First-principles data

formula; space group; functional; magnetic moment [μB/atom]
BaNaSeF; P4/nmm; r2SCAN+rVV10; 0.0
Pd3CuO3; Pm-3m; r2SCAN; 0.1
TaLi2SbO6; P-1; r2SCAN; 0.0
Li2BaGeO4; I-42m; r2SCAN; 0.0
LuLaSe3; Cmcm; r2SCAN+rVV10; 0.0
TaTe2; P6_3/mmc; LDA; 0.0
MoNb; Pm-3m; r2SCAN; 0.0
Zn4KAs3; R-3m; r2SCAN; 0.0
Ir3Mg2Ge; Cmmm; r2SCAN; 0.0
β-PbO2; P4_2/mnm; rev-vdW-DF2; 0.0
BiTaO2F4; I-4m2; r2SCAN; 0.0
NbTi2B4; Immm; r2SCAN; 0.0
Na2HgPb; Cmcm; r2SCAN+rVV10; 0.0
HgMgCs2Br6; Fm-3m; r2SCAN+rVV10; 0.0
Ta2CaLi2O7; I4/mmm; HSE06; 0.0
Rb2SrBeI6; Cmc21; r2SCAN; 0.0